{"formula": "hexagonal Fe3TlS3 (iron thallium sulfide)", "sg": "P63/m, #176", "xc": "PET-OMat-S (machine-learned potential)", "remark": "without LO-TO splitting", "maximum zone-center phonon frequency (no LO-TO splitting) [cm⁻¹]": 320}
{"formula": "cubic Sc4MgP4O", "sg": "P-43m, #215", "xc": "DFT-PBEsol", "formation energy from the elements [eV atom⁻¹]": -1.23}
{"formula": "tetragonal LiAsO2", "sg": "P4mm, #99", "case": "in the LiSbO2 lattice", "xc": "rev-vdW-DF2", "average distance from each atom to its closest neighbor [Å]": 1.970, "average distance from the As site to its 4 nearest neighbors [Å]": 2.021}
{"formula": "TiW3", "sg": "P2/m", "case": "+1.5% uniaxial strain along [001]", "xc": "DFT-PBEsol", "DOS near EF (about ±0.2 eV) [states/eV per atom]": 0.868}
{"formula": "orthorhombic Sr2ScNbO6 (strontium scandium niobium oxide)", "sg": "Amm2, #38", "xc": "MACE-MPA-0 (machine-learned potential)", "remark": "without LO-TO splitting", "maximum zone-center phonon frequency (no LO-TO splitting) [cm⁻¹]": 764}
{"formula": "trigonal Cd3S2Se", "sg": "P3m1, #156", "case": "under uniaxial strain of +1% in the [0001] direction", "xc": "Stillinger-Weber (force field)", "volume [Å³/atom]": 25.9}
{"formula": "trigonal In4Te2SeS", "sg": "P3m1, #156", "case": "0% unlike-species pairs, P3m1 ordering", "xc": "MACE-MPA-0+D3(BJ) (machine-learned potential)", "volume [Å³/atom]": 31.8}
{"formula": "trigonal SnTiS2Se2", "sg": "P3m1, #156", "xc": "PBE+D3(BJ)", "volume [Å³/atom]": 22.0}
{"formula": "hexagonal Zr9V4Rh intermetallic", "sg": "P63/mmc, #194", "xc": "DFT-PBE", "largest atomic spin magnetic moment [μ_B]": 0.000}
{"formula": "BaCaZr2O6", "sg": "Fm-3m", "xc": "PBEsol+U", "volume [Å³/atom]": 14.2}
{"formula": "rock-salt VO", "sg": "Fm-3m", "case": "+1.5% biaxial strain in the (110) plane", "xc": "AM05", "magnetic moment per atom [μB/atom]": 0.00}
{"formula": "tetragonal CoRh intermetallic", "sg": "P4/mmm, #123", "xc": "RPBE", "DOS near EF (about ±0.2 eV) [states/eV per atom]": 1.294, "spin polarization near EF [%]": -31.07, "largest atomic spin magnetic moment [μ_B]": 1.806}
{"formula": "beta-LiPb", "sg": "Pm-3m", "xc": "DFT-PBEsol", "elastic constant C44 [GPa]": 17.43, "Poisson's ratio (Hill)": 0.340, "polycrystalline longitudinal sound velocity [km/s]": 2.566, "speed of sound (shear waves, polycrystal) [km/s]": 1.264, "Debye temperature from elastic wave velocities [K]": 151.8}
{"formula": "monoclinic SnSi5Ge6", "sg": "Cm, #8", "case": "under uniaxial strain of +2.4% in the [100] direction", "xc": "GFN1-xTB (tight binding)", "volume [Å³/atom]": 24.1}
{"formula": "HfZrO4", "sg": "Pc", "case": "-2% biaxial strain in the (100) plane", "xc": "MACE-MPA-0 (machine-learned potential)", "volume [Å³/atom]": 11.7}
{"formula": "trigonal GaSrGeH", "sg": "P3m1, #156", "case": "ε_biax = +1% in the (10-10) plane", "xc": "DFT-PBEsol", "volume [Å³/atom]": 19.5}